Simulation summary

With r²SCAN+SOC, we obtain for Zr_Ga⁰ in ZrCuGa intermetallic (F4̄3m) (supercell of 48 atoms) an electronic density of states near the Fermi level (within about 0.4 eV) of 0.274 states/eV per atom. With DFT-HSE06, we obtain for Sc_Zr in zirconium titanium tungsten silicide Zr₃TiWSi₃ (P6̄c2) (1-in-12 replacement) an electronic density of states near the Fermi level (within about 0.4 eV) of 0.418 states/eV per atom. Calculations on Re_Si in cobalt silicide Co₃Si (P6₃/mmc) (1-in-6 replacement) with PET-OMAD-S (machine-learned potential) yield a ΔE_sub of 1.1 eV. Calculations on Ag_Rh (site 4 of 5) in Rh₅Co₇ intermetallic (P3m1) (dopant: Ag, 20%) with DFT-HSE06 yield a largest local spin magnetic moment μ_spin of 2.299 μB. With r²SCAN+SOC, we obtain for a (110) slab of Ta₃W₂Ru intermetallic (P4/mmm) (film 9.0 angstroms in thickness) an electronic density of states near the Fermi level (within about 0.2 eV) of 0.730 states/eV per atom. Calculations on a (001) slab of NiCu₈ intermetallic (I4/mmm) (film 3.6 angstroms in thickness) with AM05 (remark: doubtful: it includes the strain energy of another functional's geometry) yield a surface energy σ of 2.3 J/m2. Calculations on Zn_Li in sodium lithium strontium phosphide Na₂Li₂SrP₂ (R3̄m) (1-in-14 replacement) with DFT-HSE06 yield a calculated largest gap near E_F of 1.636 eV and a calculated energy separation between the highest filled and lowest empty states of 0.000 eV. With r²SCAN+D3(BJ), we obtain for Ti_Hf⁰ (site 1 of 2) in hafnium zirconium titanium selenide Hf₂Zr₂TiSe₁₀ (P3m1) (supercell of 45 atoms) an average outward displacement of the defect's nearest neighbors of -0.075 Å and a maximum displacement of a host atom from its unrelaxed position of 0.078 Å. With BEEF-vdW, we obtain for the nickel aluminum oxide NiAlO₄ (Pmmm) a magnetic moment of 0.2 μB/atom. Calculations on Cd_Cu in delafossite CuLaO₂ (dopant: Cd, 25%) with DFT-HSE06 (remark: doubtful: the cell isn't fully relaxed) yield a calculated largest gap near E_F of 1.933 eV, a calculated energy separation between the highest filled and lowest empty states of 0.360 eV, a total magnetization of the cell of 1 μB and a largest local spin magnetic moment μ_spin of 0.155 μB. With DFT-HSE06, we obtain for a (110) slab of Bi₃AgO₄Br₂ (Amm2) (film 3.9 angstroms in thickness) an ionization potential (IP) of 6.9 eV. With DFT-PBEsol, we obtain for a (010) slab of palladium indium arsenide Pd₃In₂As (Cmc2₁) (film 10.2 angstroms in thickness) an average nearest-neighbor distance of 2.545 Å, an extent of the slab's atomic coordinates along the surface normal of 9.684 Å and a minimum atomic pair distance r_min of 2.447 Å.